formula  case  method  remark  net s spin on the atom (in its PAW sphere) [electrons]  net p spin on the atom (in its PAW sphere) [electrons]  net d spin on the atom (in its PAW sphere) [electrons]
low-density non-crystalline InGaZnO₄ (mass density 5.24 g/cm³)  In atom (neighbours O at 2.08, 2.09, 2.13, 2.24, 2.38 and 2.64 Å; nearest metal Zn at 2.85 Å; 5.76 Å from the defect) at an O vacancy holding one H (charge 0; as H on metal; the missing O was bonded to 1 In, 1 Ga and 1 Zn; nearest metals Ga at 1.9 Å, Zn at 2.3 Å, In at 2.3 Å, Zn at 2.7 Å and In at 3.2 Å)  HSE06 on r2SCAN geometries  a learned potential made the glass; it may ionize in a larger cell; this form is never the stable one in HSE06  0.002  0.000  0.000